Computed values

We ran DFT (PBEsol) on a neutral Ge vacancy (site 1 of 3) in Sn2Ge3Si7 [P3m1] (36-atom cell, from the pure elements) and found that its energy of formation is 2.84 eV.
When neutral antisite gallium on the indium sublattice in hexagonal AlGaIn2O6 [P-6m2] (30-atom cell, from the pure elements) is calculated with DFT-LDA (remark: doubtful: it includes the strain energy of another functional's geometry), the energy of formation is -0.02 eV.
When a neutral O interstitial in AlB2-type MgB2 [P6/mmm] (24-atom cell, B-rich) is calculated with r²SCAN+rVV10 (remark: doubtful: it includes the strain energy of another functional's geometry), the energy of formation is -1.63 eV.
We ran DFT (PBE) on neutral carbon at an interstitial site in cubic InSn3 [Pm-3m] (32-atom cell, In-rich) (remark: doubtful) and found that its energy of formation is 2.62 eV.